Simulation summary

NbBi<sub>3</sub>O<sub>7</sub> (C222<sub>1</sub>, orthorhombic) / DFT (r2SCAN) / net magnetization: 0.00 μB/atom
TaMn2Al5 (I4/mmm) / DFT (r2SCAN) / net magnetization: 0.63 μB/atom